r2SCAN+rVV10 predicts that substitutional defect S_Sn in an unsupported 1T-SnS2 sheet one monolayer thick (remark: one charge is never the lowest in HSE06 (negative U); such values missed their lab check) has a (2+/1+) level relative to the valence band maximum of 0.18 eV, a (2+/1+) level's depth below the conduction band minimum of 1.78 eV, a (+2/+1) transition level referenced to vacuum of -6.94 eV, a (1+/0) level relative to the valence band maximum of -0.11 eV, a (1+/0) level's depth below the conduction band minimum of 2.07 eV and a (+1/0) transition level referenced to vacuum of -7.23 eV.
r2SCAN+rVV10//rev-vdW-DF2 gives Zn(C2H5)_ads + IrF6_ads → Zn(C2H5)F_ads + IrF5_ads over Ir(111) (remark: the same calculation in rev-vdW-DF2 missed its lab check; a lower minimum lies just before the saddle) an activation barrier with respect to the separately adsorbed reactants of 0.64 eV.
B2GP-PLYP-D3(BJ)//ωB97X-D3(BJ) gives the gas-phase dissociative electron attachment e⁻ + WCp2 → WCp⁻ + Cp (remark: not checked against measurements; a ground state's spin is unsure; spin-contaminated) a thermochemical threshold at 0 K of 5.39 eV.
B2GP-PLYP-D3(BJ)//ωB97X-D3(BJ) gives gaseous ZnCp (name: (cyclopentadienyl)zinc) (remark: not checked against measurements) an IP_vert of 7.87 eV, a first adiabatic ionization energy of 7.54 eV, a vertical EA of 1.19 eV, an EA_ad of 1.87 eV and a VDE (anion) of 2.68 eV.
CCSD(T)//ωB97X-D3(BJ) gives the process WCl2Br(g) + e⁻ → WCl2(g) + Br⁺(g) + 2e⁻ (remark: not checked against measurements; a ground state's spin is unsure) a thermochemical threshold at 0 K of 15.42 eV.
HSE06 gives a pair made of a Hf substitutional on In and an In vacancy defect in IGZO (space group P2/m, #10) (Ga and Zn ordered in rows, charge -1, spin 1/2, on the In site with 6 O at a mean 2.19 Å and the In site with 6 O at a mean 2.19 Å, about C1 symmetry, nucleus: Hf with 6 O at 1.96 to 2.25 Å, part of the defect, 5.24 Å from the atom with the most spin) a N↑ − N↓ in the atom's Voronoi cell of 0.000 electrons.
a collision-limit estimate on CCSD(T)//PBE0-D3(BJ) predicts that the gas-phase reaction GaH2(SMe) → GaH2 + SMe (remark: not checked against measurements) has a common logarithm of an upper bound on the high-pressure-limit rate constant in s⁻¹ at 200 °C of -20.8, a common logarithm of an upper bound on the high-pressure-limit rate constant in s⁻¹ at 300 °C of -14.1 and a common logarithm of an upper bound on the high-pressure-limit rate constant in s⁻¹ at 400 °C of -9.3.
RPBE predicts that ruthenium at the asymmetric Σ9 (111)/(-1-15)[1-10] tilt boundary in face-centered cubic copper (one solute atom per 1.00 nm²) (remark: only its sign in r2SCAN was checked against measurements) has a Rice-Wang embrittlement energy per solute atom, signed negative for embrittlers and positive for cohesion enhancers, solute at its lowest-energy site on either fracture surface of 0.04 eV.
B2GP-PLYP-D3(BJ)//ωB97X-D3(BJ) predicts that the gas-phase dissociative electron attachment e⁻ + BeF2 → BeF⁻ + F (remark: not checked against measurements) has a thermochemical threshold at 0 K of 6.15 eV.
HSE06 on r2SCAN geometries predicts that bulk SiGe (F-43m) in which 3.12% of the germanium sites are occupied by gallium (impurity density 7.3×10²⁰ cm⁻³) (ordered alloy, periodic array of neutral dopants, at the undoped r2SCAN lattice, no spin-orbit coupling) (remark: this method missed its lab check) has a calculated change in E_g with doping (host-like valence edge to host-like conduction edge) of -0.071 eV.
harmonic transition-state theory on rev-vdW-DF2 gives the elementary step SiI3OCH(CH2N(CH3)2)(CH3)* → SiI3* + dmap* over Si-terminated NiSi2(111) (dmap: 1-dimethylamino-2-propoxide) (remark: this method missed its lab check on barriers; only an estimate, as no saddle converged) a log10(k_f/s⁻¹) at 200 °C of 12.4, a log10(k_f/s⁻¹) at 300 °C of 12.5, a log10(k_f/s⁻¹) at 400 °C of 12.6, a log10(k_rev/s⁻¹) at 300 °C, per site at unit coverages of 3.0 and a log10 of the probability of reaction per surface impingement from the gas at 300 °C of 0.0.
HSE06 gives model 2 of the a-SiO2/a-InGaZnO4 interface with a nearby O vacancy and added H (0.4 Å into the amorphous SiO2 from interface 1) (remark: one site in one model) a net spin moment of the cell at charge -1 of 0.00 Bohr magnetons, a length of the shortest bond formed by the H atom, with Si, charge state -1 of 1.465 Å and an IAO charge on the hydrogen atom (q = -1) of -0.22 e.
r2SCAN+rVV10 with PBEsol's Born charges and ε∞ gives CaGeO3 perovskite (space group Pnma) a static ε_r (at 0 K) of 17.8.
ωB97M-V without VV10//ωB97X-D3(BJ) predicts that gaseous ReS3 (name: rhenium trisulfide) has a dipole moment of 0.70 D.
DD-PBE0 on HSE06 geometries gives a pair made of an As substitutional on Si and a B substitutional on Si in low quartz (silicon dioxide) (charge -1, spin 1/2, about C1 symmetry) (remark: this charge is never the stable one) a net unpaired spin on all arsenic atoms combined of 0.38 electrons, a net unpaired spin on all boron atoms combined of 0.00 electrons, a net unpaired spin on all oxygen atoms combined of 0.61 electrons and a net unpaired spin on all silicon atoms combined of 0.01 electrons.
r2SCAN-D4//ωB97X-D3(BJ) predicts that gaseous W(CO)2(NO) (name: dicarbonyl(nitrosyl)tungsten) (remark: not checked against measurements) has an IP_vert of 7.36 eV, a first adiabatic ionization energy of 7.08 eV and a vertical EA of 1.82 eV.
r2SCAN gives a pair made of a substitutional Al dopant and F at an interstitial site in silicon-I (in its lowest form at each charge) a lowest principal value of the force dipole tensor at defect charge q = 0 (positive when it dilates the crystal) of 7.4 eV, a median of the three elastic dipole tensor eigenvalues for the defect with charge 0 (positive when the crystal tends to expand) of 7.4 eV and a largest principal value of the elastic dipole tensor in charge state 0 (positive for lattice expansion) of 16.7 eV.
HSE06 on r2SCAN geometries predicts that an O atom (bonded to 1 In and 3 Zn; 3.14 Å from the defect) at interstitial H (charge -1; as H on metal; nearest metals Zn at 1.7 Å, In at 1.8 Å, In at 2.4 Å, In at 3.1 Å and Zn at 3.6 Å) in amorphous 2:1:2 indium-gallium-zinc oxide (remark: such values missed their lab check; a learned potential made the glass; usually not the lowest form at this charge; the sign means little, as η is near 1) has a ¹⁷O quadrupole coupling constant (C_Q) of -2.78 MHz.
RPBE//rev-vdW-DF2 predicts that Ta(NH2)F2 adsorbed on N-terminated ε-TaN(10-11) (remark: the same calculation in rev-vdW-DF2 missed its lab check) has an E_f (vs. Ta(s), HF(g), NH3(g), H2(g)) of -4.29 eV.
collision-limit rate theory on ωB97M-V//ωB97X-D3(BJ) gives the gas-phase ligand-exchange reaction ScCl3 + Si2H6 → ScHCl2 + SiH3SiH2Cl (remark: not checked against measurements; no saddle was found, and the real rate may be far lower) an upper bound on log10(k_∞/cm³ molecule⁻¹ s⁻¹) at 100 °C of -26.1, an upper bound on log10(k_∞/cm³ molecule⁻¹ s⁻¹) at 200 °C of -22.2, an upper bound on log10(k_∞/cm³ molecule⁻¹ s⁻¹) at 300 °C of -19.6 and an upper bound on log10(k_∞/cm³ molecule⁻¹ s⁻¹) at 400 °C of -17.8.
harmonic transition-state theory on RPBE//rev-vdW-DF2 gives AlCl3I* -> AlCl3* + I* on γ-TiAl(110) with Al termination a log10(k_f/s⁻¹) at 200 °C of 3.6, a log10(k_f/s⁻¹) at 300 °C of 5.1, a log10(k_f/s⁻¹) at 400 °C of 6.1 and a log10(k_rev/s⁻¹) at 300 °C, per site at unit coverages of 0.7.
PBE0-D3(BJ) predicts that gaseous Hf(CH2SiMe3)Cl3 has a dipole moment of 1.90 D, a HOMO eigenvalue of -8.00 eV, a calculated E_gap (HOMO-LUMO) of 6.40 eV, a zero-point vibrational energy of 367.1 kJ/mol, a S⦵(298 K) of 542 J/(mol K) and a strongest IR band position (harmonic) of 927 cm⁻¹.
r2SCAN+rVV10 gives single Rh atom on suspended pristine single-layer 1H-MoS2, 6% biaxial tension applied (at the transition state for passing through) a sheet distortion energy (E_dist) of 4.48 eV.
HISS gives a C dangling bond with three Si neighbors and an added F atom near the polar 4H-SiC/SiO2 interface (0.9 Å into the 4H-SiC from interface 2, the C face, (000-1), of 4H-SiC against SiO2) (remark: one site in one model; the site was built around H, so may be tight; a lower structure may be missing; not checked against measurements) a binding energy E_b referenced to an isolated F atom, positive for a bound state, with the defect charge unchanged at 0 of 3.79 eV, an energy released on capture of an isolated fluorine atom from vacuum (E_F − E_V = 0 in 4H-SiC) of 3.79 eV, a binding energy relative to an isolated F atom with the Fermi level at midgap of 4H-SiC (positive = bound) of 3.79 eV and a fluorine binding energy referenced to the isolated atom in the n-type limit (Fermi energy at the CBM of 4H-SiC, positive if favorable) of 2.39 eV.